Calculated properties

PBE predicts that Pd$_{2}$AuAgLi$_{2}$O$_{4}$ (Pmm2, No. 25) (superlattice with 1/1 periodicity) has an average distance from Au to its 2 nearest neighbors of 2.252 Å.